According to r2SCAN, Pd$_3$S$_4$Y in Pm$\bar{3}$n has an orbital-resolved DOS at E$_F$ for Y 4d (eV⁻¹ per Y atom) of 0.025, an orbital-resolved DOS at E$_F$ for Pd 4d (eV⁻¹ per Pd atom) of 0.51 and an orbital-resolved DOS at E$_F$ for S 3p (eV⁻¹ per S atom) of 0.31.
According to r2SCAN, Al$_{11}$FeY in C2/m has an orbital-resolved DOS at E$_F$ for Y 4d (eV⁻¹ per Y atom) of 0.56, an orbital-resolved DOS at E$_F$ for Fe 3d (eV⁻¹ per Fe atom) of 0.92 and an orbital-resolved DOS at E$_F$ for Al 3p (eV⁻¹ per Al atom) of 0.21.
At the r2SCAN level, rock-salt neodymium monophosphide shows an orbital-resolved DOS at E$_F$ for Nd 5d (eV⁻¹ per Nd atom) of 0.070 and an orbital-resolved DOS at E$_F$ for P 3p (eV⁻¹ per P atom) of 0.089.
At the r2SCAN level, PdSnZr$_4$ in P4/mcc shows an orbital-resolved DOS at E$_F$ for Zr 4d (eV⁻¹ per Zr atom) of 1.17, an orbital-resolved DOS at E$_F$ for Pd 4d (eV⁻¹ per Pd atom) of 0.15, an orbital-resolved DOS at E$_F$ for Sn 5s (eV⁻¹ per Sn atom) of 0.040 and an orbital-resolved DOS at E$_F$ for Sn 5p (eV⁻¹ per Sn atom) of 0.17.
At the r2SCAN level, B$_3$HfNi in Cmcm shows an orbital-resolved DOS at E$_F$ for Hf 5d (eV⁻¹ per Hf atom) of 0.36, an orbital-resolved DOS at E$_F$ for Ni 3d (eV⁻¹ per Ni atom) of 0.54 and an orbital-resolved DOS at E$_F$ for B 2p (eV⁻¹ per B atom) of 0.13.
According to r2SCAN, Ge$_2$LaMg in Pnma has an orbital-resolved DOS at E$_F$ for La 5d (eV⁻¹ per La atom) of 0.45, an orbital-resolved DOS at E$_F$ for La 4f (eV⁻¹ per La atom) of 0.12, an orbital-resolved DOS at E$_F$ for Ge 4s (eV⁻¹ per Ge atom) of 0.049 and an orbital-resolved DOS at E$_F$ for Ge 4p (eV⁻¹ per Ge atom) of 0.23.
At the r2SCAN level, C$_4$IrLa$_3$ in C2/m shows an orbital-resolved DOS at E$_F$ for La 5d (eV⁻¹ per La atom) of 0.32, an orbital-resolved DOS at E$_F$ for La 4f (eV⁻¹ per La atom) of 0.047, an orbital-resolved DOS at E$_F$ for Ir 5d (eV⁻¹ per Ir atom) of 0.084 and an orbital-resolved DOS at E$_F$ for C 2p (eV⁻¹ per C atom) of 0.067.
At the r2SCAN level, Cu$_5$GaZn$_4$ in P4/mmm shows an orbital-resolved DOS at E$_F$ for Cu 3d (eV⁻¹ per Cu atom) of 0.065, an orbital-resolved DOS at E$_F$ for Zn 3d (eV⁻¹ per Zn atom) of 0.006, an orbital-resolved DOS at E$_F$ for Ga 4s (eV⁻¹ per Ga atom) of 0.13 and an orbital-resolved DOS at E$_F$ for Ga 4p (eV⁻¹ per Ga atom) of 0.23.
At the r2SCAN level, MnPd$_2$Pt$_9$ in P4/mmm shows an orbital-resolved DOS at E$_F$ for Mn 3d (eV⁻¹ per Mn atom) of 0.23, an orbital-resolved DOS at E$_F$ for Pd 4d (eV⁻¹ per Pd atom) of 1.55 and an orbital-resolved DOS at E$_F$ for Pt 5d (eV⁻¹ per Pt atom) of 1.29.
According to r2SCAN+rVV10, AuCl$_6$Fr$_2$Tl in Fm$\bar{3}$m has an orbital-resolved DOS at E$_F$ for Tl 6s (eV⁻¹ per Tl atom) of 0.091, an orbital-resolved DOS at E$_F$ for Tl 6p (eV⁻¹ per Tl atom) of 0.040, an orbital-resolved DOS at E$_F$ for Au 5d (eV⁻¹ per Au atom) of 1.03 and an orbital-resolved DOS at E$_F$ for Cl 3p (eV⁻¹ per Cl atom) of 0.24.
At the r2SCAN level, BaSrGa2 in P4/mmm shows an orbital-resolved DOS at E$_F$ for Ba 5d (eV⁻¹ per Ba atom) of 0.41, an orbital-resolved DOS at E$_F$ for Sr 4d (eV⁻¹ per Sr atom) of 0.36, an orbital-resolved DOS at E$_F$ for Ga 4s (eV⁻¹ per Ga atom) of 0.045 and an orbital-resolved DOS at E$_F$ for Ga 4p (eV⁻¹ per Ga atom) of 0.59.
According to r2SCAN, AlCuNiZr in P6$_3$mc has an orbital-resolved DOS at E$_F$ for Zr 4d (eV⁻¹ per Zr atom) of 0.87, an orbital-resolved DOS at E$_F$ for Ni 3d (eV⁻¹ per Ni atom) of 0.52, an orbital-resolved DOS at E$_F$ for Cu 3d (eV⁻¹ per Cu atom) of 0.14 and an orbital-resolved DOS at E$_F$ for Al 3p (eV⁻¹ per Al atom) of 0.37.
At the r2SCAN level, Sc$_2$Si in P4/nmm shows an orbital-resolved DOS at E$_F$ for Sc 3d (eV⁻¹ per Sc atom) of 0.84 and an orbital-resolved DOS at E$_F$ for Si 3p (eV⁻¹ per Si atom) of 0.14.
At the r2SCAN+U level, CaNiO$_4$Y in I4mm shows an orbital-resolved DOS at E$_F$ for Ca 3d (eV⁻¹ per Ca atom) of 0.013, an orbital-resolved DOS at E$_F$ for Y 4d (eV⁻¹ per Y atom) of 0.016, an orbital-resolved DOS at E$_F$ for Ni 3d (eV⁻¹ per Ni atom) of 0.26 and an orbital-resolved DOS at E$_F$ for O 2p (eV⁻¹ per O atom) of 0.14.
According to r2SCAN, LaMgPd2Ga in I-4m2 has an orbital-resolved DOS at E$_F$ for La 5d (eV⁻¹ per La atom) of 0.81, an orbital-resolved DOS at E$_F$ for La 4f (eV⁻¹ per La atom) of 0.11, an orbital-resolved DOS at E$_F$ for Pd 4d (eV⁻¹ per Pd atom) of 0.19, an orbital-resolved DOS at E$_F$ for Ga 4s (eV⁻¹ per Ga atom) of 0.091 and an orbital-resolved DOS at E$_F$ for Ga 4p (eV⁻¹ per Ga atom) of 0.69.
According to r2SCAN, LaYNiIr in Amm2 has an orbital-resolved DOS at E$_F$ for La 5d (eV⁻¹ per La atom) of 0.62, an orbital-resolved DOS at E$_F$ for La 4f (eV⁻¹ per La atom) of 0.073, an orbital-resolved DOS at E$_F$ for Y 4d (eV⁻¹ per Y atom) of 0.54, an orbital-resolved DOS at E$_F$ for Ni 3d (eV⁻¹ per Ni atom) of 0.28 and an orbital-resolved DOS at E$_F$ for Ir 5d (eV⁻¹ per Ir atom) of 0.30.
At the r2SCAN level, Mg$_5$PdY in Cmcm shows an orbital-resolved DOS at E$_F$ for Y 4d (eV⁻¹ per Y atom) of 0.94 and an orbital-resolved DOS at E$_F$ for Pd 4d (eV⁻¹ per Pd atom) of 0.095.
At the r2SCAN+U level, Cu$_3$O$_{12}$Pt$_4$Y in Im$\bar{3}$ shows an orbital-resolved DOS at E$_F$ for Y 4d (eV⁻¹ per Y atom) of 0.042, an orbital-resolved DOS at E$_F$ for Cu 3d (eV⁻¹ per Cu atom) of 0.35, an orbital-resolved DOS at E$_F$ for Pt 5d (eV⁻¹ per Pt atom) of 0.60 and an orbital-resolved DOS at E$_F$ for O 2p (eV⁻¹ per O atom) of 0.11.
According to r2SCAN, HfSc$_4$Y in Amm2 has an orbital-resolved DOS at E$_F$ for Y 4d (eV⁻¹ per Y atom) of 0.89, an orbital-resolved DOS at E$_F$ for Sc 3d (eV⁻¹ per Sc atom) of 1.03 and an orbital-resolved DOS at E$_F$ for Hf 5d (eV⁻¹ per Hf atom) of 1.21.
According to r2SCAN, Li2RhPtCd2In2 in P-4m2 has an orbital-resolved DOS at E$_F$ for Rh 4d (eV⁻¹ per Rh atom) of 0.60, an orbital-resolved DOS at E$_F$ for Pt 5d (eV⁻¹ per Pt atom) of 0.23, an orbital-resolved DOS at E$_F$ for Cd 4d (eV⁻¹ per Cd atom) of 0.012, an orbital-resolved DOS at E$_F$ for In 5s (eV⁻¹ per In atom) of 0.065 and an orbital-resolved DOS at E$_F$ for In 5p (eV⁻¹ per In atom) of 0.54.
At the r2SCAN level, GeMnO in Pmn2$_1$ shows an orbital-resolved DOS at E$_F$ for Mn 3d (eV⁻¹ per Mn atom) of 0.19, an orbital-resolved DOS at E$_F$ for Ge 4s (eV⁻¹ per Ge atom) of 0.059, an orbital-resolved DOS at E$_F$ for Ge 4p (eV⁻¹ per Ge atom) of 0.22 and an orbital-resolved DOS at E$_F$ for O 2p (eV⁻¹ per O atom) of 0.081.
At the r2SCAN level, AgAuTa2S4 in P-3m1 shows an orbital-resolved DOS at E$_F$ for Ag 4d (eV⁻¹ per Ag atom) of 0.013, an orbital-resolved DOS at E$_F$ for Au 5d (eV⁻¹ per Au atom) of 0.017, an orbital-resolved DOS at E$_F$ for Ta 5d (eV⁻¹ per Ta atom) of 0.28 and an orbital-resolved DOS at E$_F$ for S 3p (eV⁻¹ per S atom) of 0.032.
At the r2SCAN level, η-carbide CNb$_4$Ni$_2$ shows an orbital-resolved DOS at E$_F$ for Nb 4d (eV⁻¹ per Nb atom) of 1.12, an orbital-resolved DOS at E$_F$ for Ni 3d (eV⁻¹ per Ni atom) of 1.01 and an orbital-resolved DOS at E$_F$ for C 2p (eV⁻¹ per C atom) of 0.14.
According to r2SCAN, CoFePd$_4$ in C2/m has an orbital-resolved DOS at E$_F$ for Fe 3d (eV⁻¹ per Fe atom) of 0.51, an orbital-resolved DOS at E$_F$ for Co 3d (eV⁻¹ per Co atom) of 0.68 and an orbital-resolved DOS at E$_F$ for Pd 4d (eV⁻¹ per Pd atom) of 0.26.